Calculated properties

- MnAu6Li in No. 12: MACE-MPA-0 (machine-learned potential) atomic volume 17.2 Å³/atom
- RhCo3Al4 in No. 123: DFT (PBEsol) atomic volume 11.7 Å³/atom
- Hf3Zr3PtPd in No. 146: HSE12s+SOC atomic volume 20.0 Å³/atom
- Mg6Te5Se in C2/m: HSE06 hybrid DFT atomic volume 25.1 Å³/atom